Simulation summary

We ran r²SCAN on YMg2Pd9 [No. 123] and found that its imaginary part of the dielectric constant due to interband transitions at 3 eV is 12 and its imaginary part of the dielectric constant due to interband transitions at 5 eV is 6.8. When Ca2LaNi4In2 [No. 12] is calculated with r²SCAN, the imaginary part of the dielectric constant due to interband transitions at 0.5 eV is 79, the imaginary part of the dielectric constant due to interband transitions at 0.75 eV is 39, the imaginary part of the dielectric constant due to interband transitions at 1 eV is 23, the imaginary part of the dielectric constant due to interband transitions at 1.25 eV is 18, the imaginary part of the dielectric constant due to interband transitions at 1.5 eV is 17 and the imaginary part of the dielectric constant due to interband transitions at 2 eV is 16. We ran r²SCAN on TaW3Mo8 [No. 71] and found that its imaginary part of the dielectric constant due to interband transitions at 0.5 eV is 33, its imaginary part of the dielectric constant due to interband transitions at 0.75 eV is 24, its imaginary part of the dielectric constant due to interband transitions at 1 eV is 23, its imaginary part of the dielectric constant due to interband transitions at 1.25 eV is 24, its imaginary part of the dielectric constant due to interband transitions at 1.5 eV is 29 and its imaginary part of the dielectric constant due to interband transitions at 2 eV is 26. We ran r²SCAN on Sr2Cu3AuSb4 [No. 115] and found that its imaginary part of the dielectric constant due to interband transitions at 3 eV is 14 and its imaginary part of the dielectric constant due to interband transitions at 5 eV is 6.9.